HISS + transition-state theory with r2SCAN prefactors run on vacant O site in amorphous In–Ga oxide (In:Ga = 1:2), 180-atom supercell, sample 6 (remark: a learned potential made the glass; not checked against measurements; the highest saddle's energy is only estimated; corrected for the glass's own relaxation) finished: log10 of the defect's diffusivity in cm²/s (charge +2, at 100 °C) = -25.1, log10 of the defect's diffusivity in cm²/s (charge +2, at 200 °C) = -19.9, log10 of the defect's diffusivity in cm²/s (charge +2, at 300 °C) = -16.5, log10 of the defect's diffusivity in cm²/s (charge +2, at 400 °C) = -14.1
LAK on r2SCAN geometries run on InGaZnO4 in the amorphous phase, Zn atom (bonded to 4 O; 3.11 Å from the defect) at an O vacancy holding one H (charge +1; as H on metal; the missing O was bonded to 1 In and 2 Ga; nearest metals Ga at 1.9 Å, Ga at 2.1 Å, In at 2.3 Å, Zn at 2.8 Å and Zn at 3.1 Å) (remark: such values missed their lab check; a learned potential made the glass; includes a lasting rearrangement of the glass) finished: quadrupole coupling C_Q of ⁶⁷Zn = -25.9 MHz
RPBE//r2SCAN+rVV10 run on clean Ru(0001) surface, reaction SiMe3Cl → SiC2H6* + CH3* + Cl* (SiMe3Cl = chlorotrimethylsilane), 1.01 nm² surface unit cell (remark: not checked against measurements; other bonds change too) finished: reaction energy (from the separated reactants to the adsorbed products, with the surface annealed) = -0.25 eV
HSE run on interstitial H in amorphous In-Zn oxide (In:Zn = 5:1), 174-atom sample no. 4 (remark: a learned potential made the glass; not checked against measurements; the RPA puts such levels lower in energy) finished: transition level below conduction band (+1/-1, between each charge's most stable site, counting only the hydride at -1) = -1.42 eV
RPBE on rescaled r2SCAN geometries run on Ir (Fm-3m), free-standing 2.22 nm thick (111) film, 10 atomic layers, 300 K, current along [10-1] (remark: not checked against measurements) finished: ballistic conductance per width = 51.2 G₀/nm, ballistic conductance per cross-sectional area = 1.77 ×10¹⁵ S/m², ratio to the bulk's ballistic conductance per area = 0.887, ratio to the bulk's conductivity (at the same constant relaxation time) = 0.727
RPBE//rev-vdW-DF2 run on N(CH3)2* → CH3NCH2* + H* on Co/Si-terminated CoSi(100) finished: activation barrier from the adsorbed reactant = 0.93 eV
HSE06+D3(BJ)//r2SCAN+rVV10 run on Ir_4 cluster supported on a WSe2 monolayer, adsorbed without reacting with the surface (remark: the same calculation in r2SCAN+rVV10 missed its lab check) finished: energy of the heaped or upright form less the flat-lying form = -0.80 eV
binary-encounter-Bethe (BEB) theory on Hartree-Fock orbitals with an ωB97M-V threshold run on gaseous Mg(iPr-amd)2, name: bis(N,N'-diisopropylacetamidinato)magnesium (remark: not checked against measurements) finished: peak total electron-impact ionization cross section = 50.9 Å², electron energy at the peak of the ionization cross section = 76 eV